{"compound": "ordered InP0.8As0.2", "space_group": "R-3m", "system": "(11-20) surface plane, d_slab = 5.8 Å", "method": "DFT (r2SCAN)", "work function [eV]": 4.76}
{"compound": "Ir2Co2NiAl5", "system": "(110) thin film, t_film ≈ 8 Å, surface ∥ parent {101}_tet, Pt replacing the outermost Al", "method": "DFT (LDA)", "work function [eV]": 4.85}
{"compound": "BaPt4Si4", "space_group": "I4/m", "system": "(100) surface, 8.4 Å film", "method": "BLYP", "work function [eV]": 3.51}
{"compound": "ordered MoP1.5As0.5", "space_group": "Cm", "system": "(010) surface plane, d_slab = 6.3 Å", "method": "hybrid DFT (HSE06)", "work function [eV]": 4.52}
{"compound": "HfAg4Zn5", "space_group": "P4/mmm", "system": "(110) surface plane, d_slab = 8.7 Å", "method": "DFT-PBEsol", "work function [eV]": 4.46}
{"compound": "Pt2PdNi4", "space_group": "R3m", "system": "(11-20) surface plane, d_slab = 4.0 Å", "method": "DFT-PBEsol", "work function [eV]": 4.94}
{"compound": "ScRhCoSi2", "space_group": "I-4m2", "system": "(100) surface plane, d_slab = 7.7 Å", "method": "DFT-PBEsol", "work function [eV]": 4.49}
{"compound": "LiTaIrAl", "space_group": "F-43m", "system": "(110) surface plane, d_slab = 19.4 Å", "method": "HISS", "work function [eV]": 3.86}
{"compound": "Au2Cu", "system": "(001) thin film, thickness ~11 Å, Zn replacing the outermost Au atoms", "method": "DFT-PBEsol", "work function [eV]": 3.84}
{"compound": "MnAu2Zn", "space_group": "Fm-3m", "system": "(110) surface plane, d_slab = 8.9 Å", "method": "r2SCAN+rVV10", "work function [eV]": 4.64}
{"compound": "Cs2TaBr6", "space_group": "Fm-3m", "system": "(110) surface plane, d_slab = 11.3 Å", "method": "hybrid DFT (HSE06)", "work function [eV]": 3.81}
{"compound": "NiNbO4", "space_group": "C2/m", "system": "(001) surface, 12.2 Å film", "method": "hybrid DFT (HSE06)", "remark": "doubtful", "work function [eV]": 6.96}
{"compound": "V2AgO6", "space_group": "P-1", "system": "(100) surface plane, d_slab = 6.9 Å", "method": "DFT-PBEsol", "work function [eV]": 6.57}
{"compound": "BaSr", "space_group": "P-3m1", "system": "(10-10) surface, 14.7 Å film", "method": "MS0", "work function [eV]": 2.36}
{"compound": "Sc2PdAg", "space_group": "Fm-3m", "system": "(110) surface plane, d_slab = 9.4 Å", "method": "rev-vdW-DF2", "work function [eV]": 3.73}
{"compound": "MnNi4Ge", "space_group": "C2/m", "system": "(100) surface plane, d_slab = 15.0 Å", "method": "DFT (r2SCAN)", "work function [eV]": 4.31}